First-principles data

Formula & Space group & Functional & Bulk modulus [GPa] \\
\hline
GeSi4C5 & P3m1, No. 156 & GFN1-xTB (tight binding) & 197 \\
IrSe2 & Pa-3, No. 205 & PBEsol & 153 \\